According to PBEsol ΔSCF on r2SCAN geometries, an O atom (bonded to 2 Zr at 1.99 to 2.15 Å and 1 Ti at 2.09 Å; 3.0 Å from the defect's centre; 1.9 Å into the orthorhombic Hf0.5Zr0.5O2 from the electrode's outer plane that the polarization points towards) at interstitial H (1.8 Å into the orthorhombic Hf0.5Zr0.5O2 from the electrode's outer plane that the polarization points towards) in a stack of TiN(111)/Hf0.5Zr0.5O2/TiN(111) heterostructure with an orthorhombic Hf0.5Zr0.5O2 layer (remark: atoms' shifts narrowly missed their lab check; one small model of the interface; the stack's own moments are left out) has a ΔEB(O 1s) relative to the same atom in the defect-free system of -0.52 eV, an O 1s binding-energy shift excluding final-state screening, vs. the same atom with no defect of -0.59 eV and an O 1s chemical shift due to final-state effects, relative to the same atom in the defect-free system of 0.07 eV.